{"compound": "titanium-doped Hf0.5Zr0.5O2 in the polar Pca2_1 phase, Ti on 12.5% of cation sites", "system": "ε = 0% (biaxial), (111) film, Hf14Zr14Ti4O64 SQS supercell, uniform P reversal along the tetragonal-mediated path", "method": "r2SCAN+rVV10", "remark": "this method missed its lab check; the tetragonal structure is distorted; real films switch at far lower fields", "forward-switching intrinsic Ec, from the steepest gradient of the energy–polarization path [MV/cm]": 9.3, "backward-switching intrinsic Ec, from the steepest gradient of the energy–polarization path [MV/cm]": 12.8}